First-principles data

Formula & Space group & Case & Functional & Remark & Result \\
\hline
HfZrMoIr(110) & F-43m & slab thickness = 4.6 Å & hybrid DFT (HSE06) & doubtful: it includes the strain energy of another functional's geometry & surface energy 2.4 J/m² \\
Ge$_{2}$ZrF$_{8}$ & C2/m & - & vdW-DF2 & doubtful: it relaxed to a cell whose proportions differ from the given one's by over 8% & ΔH$_{f}$ -3.1 eV per atom \\
CaO2 & C2/c & (010) surface, 3.5 Å film & DFT (LDA) & - & E$_{vac}$ − E$_{CBM}$ 2.6 eV \\
Co3Ni & Pmmn & (001) surface, 12.8 Å film & DFT (PBEsol) & - & surface energy 2.7 J/m² \\